crystal & case & theory & remark & result \\
\hline
HfO$_{2}$(001) (monoclinic, aminated, 3.8 bridging NH$_{2}$ + 3.8 bridging OH per nm²) & surface Hf atom (bonded to 5 O and N, and to O of the adsorbate; 1.2 Å below the adsorbate-free surface's top heavy atom) beside intact adsorbed EtOH, 0.95 nm⁻² coverage & HSE06 ΔSCF on r2SCAN+rVV10 geometries & its lab check passed, but had no case like this; the surface is metastable, as it has a lower form; less sure for a transition metal in a compound & E$_{B}$(Hf 4f7/2) − E$_{B}$(substrate Hf 4f7/2) -0.15 eV \\
adsorbate-free Mo(110) & Hf atom (bonded to 4 O, and to Mo of the surface) of intact adsorbed Hf(OiPr)4, 0.65 nm⁻² coverage & RPBE ΔSCF on r2SCAN+rVV10 geometries & not checked against measurements; less sure for a transition metal in a compound & core-level Hf 4f7/2 binding-energy shift (relative to Hf bonded to 4 O in gaseous Hf(OiPr)4, after adding the adsorbate-free surface's work function) -1.26 eV \\